the RPA on a second structure type (on r2SCAN's orbitals) predicts that SnMgN2 (#166) (type: chalcopyrite) has a relative RPA total energy of the chalcopyrite-type structure of -26 meV/atom and an unsigned energy difference vs. the chalcopyrite structure (RPA) of 26 meV/atom.